First-principles data

Formula	Symmetry	System	Method	Remark	Result	measured
Ba₂P₇Br	P2₁/m	(100) facet, terminated by Br over Ba and 2 P	r2SCAN+rVV10	-	energy of occupied surface states above the valence band maximum 0.16 eV; isotropic part of the surface stress tensor (positive for tension) 0.0 N/m	-
C15 TmAl₂	-	(111) facet, terminated by Tm over Al	r2SCAN	-	WF 3.38 eV	-
C₁₈H₁₂Lu₂O₁₄	P1̄	(110) facet, terminated by half a plane of H₂O₂ over H, half a plane of H₂O₂ and 2 C	r2SCAN+rVV10	-	outward relaxation of surface O atoms relative to the slab center 0.05 Å; outward relaxation of surface H atoms relative to the slab center -0.13 Å	-
FeIr₂	Cmcm	(021) facet, terminated by Fe over Ir	r2SCAN	-	WF 4.43 eV	-
SrMnIrO₆	P312	Ir and Mn on each other's sites, charge: 0	r2SCAN+U	-	swap energy ΔE_swap for two nearby atoms 0.43 eV	-
Zn3(TeO3)2Cl2	C2/m	-	HSE06	-	computed Eg (monolayer) 4.57 eV	-
Rb₂Bi₂(SeO₃)₃F₂	Cm	Oᵢ center	HSE06	-	(0/1+) charge transition level above the VBM 0.89 eV; (0/1+) charge transition level below the CBM 3.64 eV; (2-/0) charge transition level above the VBM 1.67 eV; (2-/0) charge transition level below the CBM 2.86 eV	-
RbGe₃As₃	Pnma	V_Ge center, on the 4c site with fractional coordinates (0.41, 0.25, 0.74)	r2SCAN+rVV10 with HSE06 band edges	further charges may be stable	PL FWHM (300 K, hole capture, initial charge -1) 0.28 eV	-
AgTiO(AsO₄)	C2/c	(100) facet, terminated by O over O and AgTiOAs	r2SCAN	-	outward relaxation of surface O atoms relative to the slab center -0.02 Å	-
C₁₄H₁₀AgN₅O₃S₂	P2/c	(001) facet, terminated by O over AgNO, from the bulk band edges	r2SCAN+rVV10	-	CBM depth below vacuum 4.89 eV	-
Sr3InRhO6	R-3c	Sn on In's site	r2SCAN with HSE06 band edges	-	E_ZPL (hole capture, initial charge 0) 2.29 eV; reorganisation energy λ for hole capture by a centre of charge 0 1.18 eV; average vibrational quantum for hole capture by a center of charge 0 53 meV; lower-bound estimate of the Huang–Rhys parameter S for hole trapping in charge state 0 22.2; classical hole capture barrier (q = 0) 0.26 eV; free-to-bound emission peak (radiative hole capture, initial q = 0) 1.10 eV	-
ordered CdTe₀.₈₇₅Se₀.₁₂₅	F4̄3m	(100) facet, terminated by half a plane of Cd over Te₃Se, from the bulk band edges	HSE06	-	CBM depth below vacuum 4.16 eV	-
Ta₂GaC	R3m	(0001) facet, terminated by Ta over C	r2SCAN	-	WF 5.02 eV	-
Ni₀.₇Mg₀.₃Au₂F₈	P2₁/c	random alloy	r2SCAN+U	-	average magnitude of the local Ni spin moment (atomic spheres) 1.74 μ_B	-
Zn4SeS3	R3m	Li on Zn's site, site 3a at 0 0 0.75, in the growth that favours it most	r2SCAN with HSE06 band edges	-	formation energy with the Fermi level at midgap -0.24 eV	-
NdMoO₄Br	P1̄	V_Br center, most favourable growth environment for this defect, position 2i, (x, y, z) = (0.24, 0.03, 0.48)	r2SCAN with HSE06 band edges	further charges may be stable	ΔEf(q = +1) with the Fermi energy at the VBM -1.31 eV; ΔEf(q = 0) with the Fermi energy at the VBM 0.64 eV	-
ZnPt₃O₆	Cmmm	(021) facet, terminated by 2 O over O	r2SCAN	-	surface energy γ 1.36 J/m²	-
PtB₂S₄O₁₆	P1̄	(1̄11) facet, terminated by O over BO	r2SCAN+rVV10	-	outward relaxation of surface O atoms relative to the slab center -0.12 Å	-
Nb₂SiTe₄	P1̄	-	r2SCAN+rVV10	-	energy of exfoliation 20.7 meV Å⁻²; layer exfoliation energy (ΔE_exf) 74 meV per atom; monolayer ionization potential 4.83 eV	-
ordered CuAlTe₀.₅Se₁.₅	C2	N_Se center, at (0, 0.76, 0.5) on the 2b Wyckoff position	HSE06	-	(1-/0) charge transition level above the VBM 0.08 eV; (1-/0) charge transition level below the CBM 2.01 eV	-
Mg₅Pd₂	P6₃/mmc	(0001) facet, terminated by half a plane of Mg over 3 Mg	r2SCAN	-	outward relaxation of surface Mg atoms relative to the slab center -0.12 Å	-
yttrium aluminum garnet (Y₃Al₅O₁₂)	-	W_Y center	r2SCAN with HSE06 band edges	-	unpaired-electron count n_unp at a net charge of +3 0.00; unpaired-electron count n_unp at a net charge of +2 1; unpaired-electron count n_unp at a net charge of +1 2; unpaired-electron count n_unp at a net charge of 0 1; unpaired-electron count n_unp at a net charge of -1 0.00	-
Al₂Te₅	C2/m	V_Al center, growth conditions giving the lowest defect formation energy	r2SCAN+rVV10 with HSE06 band edges	further charges may be stable	ΔEf(q = +3) with the Fermi energy at the VBM 0.96 eV; ΔEf(q = +2) with the Fermi energy at the VBM 0.88 eV; ΔEf(q = +1) with the Fermi energy at the VBM 0.54 eV; ΔEf(q = -1) with the Fermi energy at the VBM 1.61 eV; ΔEf(q = -2) with the Fermi energy at the VBM 2.12 eV; ΔEf(q = -3) with the Fermi energy at the VBM 3.12 eV	-
SrBi2Ta2O9	Cmc21	-	r2SCAN+rVV10	-	E above hull 120 meV per atom; cohesive energy 6.06 eV atom⁻¹; ρ 7.35 g/cm^3; DFT+SOC formation energy -2.482 eV atom⁻¹	density = 8.801 g/cm³ (from XRD lattice parameters)
kesterite Cu₂ZnGeS₄	I4̄	Cu_Zn center	r2SCAN with HSE06 band edges	further charges may be stable	unpaired-electron count n_unp at a net charge of 0 1; unpaired-electron count n_unp at a net charge of -1 0.00	-
Cd₄OS₃	Pmn2₁	F_S center, Wyckoff position 4b at (0.25, 0.33, 0.11), most favourable chemical potential limit for the defect	r2SCAN with HSE06 band edges	-	ΔEf(q = +1) with the Fermi energy at the VBM -1.04 eV; ΔEf(q = 0) with the Fermi energy at the VBM 0.71 eV	-
beta-Ga₂Se₃	Cc	V_Se center, Wyckoff position 4a (0.13, 0.41, 0.36)	r2SCAN with HSE06 band edges	-	(0/2+) charge transition level above the VBM 0.15 eV; (0/2+) charge transition level below the CBM 1.96 eV; (1-/0) charge transition level above the VBM 1.79 eV; (1-/0) charge transition level below the CBM 0.31 eV; (2-/1-) charge transition level above the VBM 1.85 eV; (2-/1-) charge transition level below the CBM 0.26 eV	-
orthorhombic Al₂Mo₃O₁₂	-	Mo_Al center	r2SCAN with HSE06 band edges	-	(1-/0) charge transition level above the VBM 4.82 eV; (1-/0) charge transition level below the CBM 0.46 eV; (2-/1-) charge transition level above the VBM 5.24 eV; (2-/1-) charge transition level below the CBM 0.04 eV	-
α-GeSe	-	Se vacancy (V_Se) diffusion, ion charge: -2, path: the easiest	r2SCAN+rVV10 on a learned potential's paths	-	migration barrier Em 0.70 eV	-
Zn₃SeS₂	Cc	V_S center, Wyckoff position 4a (0.39, 0.25, 0.63)	DD-RSH-CAM	-	(0/2+) charge transition level above the VBM 1.88 eV; (0/2+) charge transition level below the CBM 1.77 eV; (1-/0) charge transition level above the VBM 3.02 eV; (1-/0) charge transition level below the CBM 0.63 eV; (2-/1-) charge transition level above the VBM 3.23 eV; (2-/1-) charge transition level below the CBM 0.42 eV	-
InAl₂As₃	Cc	Mg_Al center, Wyckoff position 4a at (0.0, 0.25, 0.5), chemical potentials most favourable to the defect	r2SCAN+rVV10 with HSE06 band edges	-	formation energy with the Fermi level at midgap 0.26 eV	-
Rb₂SiAs₂	Ibam	(010) facet, terminated by Rb over As, from the bulk band edges	r2SCAN+rVV10	-	CBM depth below vacuum 1.05 eV	-